Calculated properties

crystal	space group	system	theory	average DOS within approximately ±0.4 eV of the Fermi level [states/eV per atom]
Sn3CuAu4	P-6m2, hexagonal	neutral Cu_Sn (site 2 of 2), simulation box of 32 atoms	TASK	0.363
Ag3Cu	P4/nmm	Zn substituting for Ag (site 3 of 3), 1 in 24	r2SCAN+SOC	0.284
Sr4Pd8Bi3Sb	Fmm2	-	BEEF-vdW	0.469
Ni4HfP2	P42/mnm, tetragonal	neutral V_P, simulation box of 28 atoms	PBEsol	0.711